First-principles data

Task: estimate the r2SCAN+rVV10 result for Sc5Sb2 [No. 15].
Answer: ΔEf -0.66 eV/atom

Q: What does r2SCANh give for ZrBe16Ge15As32 [No. 81]?
A: The ΔEf is -0.26 eV/atom.

Task: estimate the r2SCAN+U result for SrV4O10 [No. 2] (remark: the magnetic order is undecided).
Answer: magnetization M 0.13 μ_B/atom

Task: estimate the r2SCAN+rVV10 result for the (151) surface of ScGe2 [Cmcm].
Answer: vacuum work function 3.70 eV